We ran RPA@r²SCAN on Sr2Au2Bi (Immm) and found that its energy per atom referenced to the Cmmm structure is 57.22 meV per atom. When CuAu-type InGaAs2 is calculated with WC (remark: doubtful: it includes the strain energy of another functional's geometry), the energy per atom referenced to the Cmmm structure is -387.8 meV per atom. We ran HSE06 on AuZn5 (F-43m) (remark: doubtful: it includes the strain energy of another functional's geometry) and found that its energy per atom referenced to the Cmmm structure is 64.12 meV per atom. When tetragonal La4PTe3 (I4/mmm) is calculated with HSE06 (remark: doubtful: it includes the strain energy of another functional's geometry), the energy per atom referenced to the Cmmm structure is 44.31 meV per atom. We ran HSE06 on Mg5Y (C2/m) (remark: doubtful: it includes the strain energy of another functional's geometry) and found that its energy per atom referenced to the Cmmm structure is 31.91 meV per atom. We ran MS-B86bl on Hf4CO (I41md) (remark: doubtful: it includes the strain energy of another functional's geometry) and found that its energy per atom referenced to the Cmmm structure is -3.03 meV per atom. We ran MACE-MPA-0 (machine-learned potential) on cubic NbSi (F-43m) and found that its energy per atom referenced to the Cmmm structure is 1114 meV per atom. We ran PBEsol+SOC on hexagonal triuranium octoxide (started as Amm2) and found that its energy per atom referenced to the Cmmm structure is -0.87 meV per atom. We ran HSE06 on Pt5Cu (Amm2) (remark: doubtful: it includes the strain energy of another functional's geometry) and found that its energy per atom referenced to the Cmmm structure is 94.87 meV per atom.